Computed values

## the gas-phase reaction SOCl2 → SOCl + Cl
a collision-limit estimate on CCSD(T)//PBE0-D3(BJ) results
remark: not checked against measurements
common logarithm of an upper bound on the high-pressure-limit rate constant in s⁻¹ at 200 °C: -5.7
common logarithm of an upper bound on the high-pressure-limit rate constant in s⁻¹ at 300 °C: -1.8
common logarithm of an upper bound on the high-pressure-limit rate constant in s⁻¹ at 400 °C: 1.0